According to DFT (PBEsol), In substituting for Zr (InZr) in SrZrO3 (strontium zirconate) (Pnma, #62) (sublattice concentration 1/8) has a total magnetization of the cell of 1 μ_B and a largest on-site spin moment of 0.104 μ_B.
According to r2SCAN+SOC, Zr3Nb2MoN6 (P3m1) has a density of states N(E) averaged over approximately EF ± 0.4 eV of 0.386 states/eV per atom.
According to hybrid DFT (HSE06), Te substituting for Sb (TeSb) in Cs2TlSb (Imm2, #44) (sublattice concentration 1/9) (remark: doubtful) has a calculated largest energy gap near the Fermi level of 0.474 eV and a calculated gap between the highest occupied and lowest unoccupied levels of 0.000 eV.
At the DFT (r2SCAN) level, SrMg5TeSe5 (P1, #1) shows a formation enthalpy of -1.5 eV atom⁻¹.
According to hybrid DFT (HSE06), a neutral Zn vacancy (VZn) (site 1 of 2) in Zn2SnAs3 (Cc, #9) (36-atom supercell) has a density of states N(E) averaged over approximately EF ± 0.4 eV of 0.226 states/eV per atom.
According to DFT (PBEsol), a neutral P-on-Cr antisite (PCr) in CrPd5P (P4/mmm, #123) (pure-element reservoirs, 28-atom supercell) has a defect formation energy of -0.3 eV.
According to r2SCAN-L, an atomically thin sheet of PbZnSe2 (P6_3mc, #186) (1-layer slab) (remark: doubtful) has an IP of 3.0 eV.
At the DFT (r2SCAN) level, Co substituting for Ni (CoNi) (12-fold site) in LaNi6Cu6 (C2/m, #12) (sublattice concentration 1/12) shows an a of 9.613 angstrom, a cell length b of 8.326 angstrom, a c-axis lattice parameter of 4.743 angstrom, an average of the 12 shortest interatomic distances from the doping site of 2.632 angstrom and a lattice volume change on a per-atom basis of 0.577 %.
According to SevenNet-0 (machine-learned potential), ZrNiPt7 (Fmm2, #42) has a formation enthalpy of -0.4 eV atom⁻¹.
According to r2SCAN0, a neutral Tl vacancy (VTl) in Li2TlAlSe4 (I-4, #82) (40-atom supercell) has a calculated gap between the highest occupied and lowest unoccupied levels of 1.892 eV, a total magnetization of the cell of 1 μ_B and a largest on-site spin moment of 0.287 μ_B.
At the PBE0 level, Be2Zn2STe3 (Pmm2) shows a calculated E_gap of 3.0 eV.
At the DFT (r2SCAN) level, Ti2GaSi3 (Amm2) shows a density of states N(E) averaged over approximately EF ± 0.2 eV of 0.311 states/eV per atom.
According to PET-OMat-S (machine-learned potential), Pt7SnSb2 (I4/mmm, #139) has a Voigt–Reuss–Hill shear modulus of 47.91 GPa, a VRH-averaged elastic modulus E of 130.8 GPa, an elastic stiffness constant C11 of 210.4 GPa, an elastic stiffness constant C12 of 152.4 GPa, an elastic stiffness constant C13 of 130.6 GPa and an elastic stiffness constant C33 of 208.9 GPa.
At the DFT (PBEsol) level, a (11-20)-oriented surface of CaZrO3 (calcium zirconate) (R3c, #161) (5.6 Å slab) shows an IP of 5.7 eV.
At the hybrid DFT (HSE06) level, a MgTiIrAl(1 1 0) slab (F-43m, #216) (4.4 Å slab) shows a calculated E_gap of 0.3 eV.
At the HSE06+D3 level, a sheet of CaOBr (C2/m) (2 layers) (remark: doubtful) shows an electron band mass of 0.83 mₑ.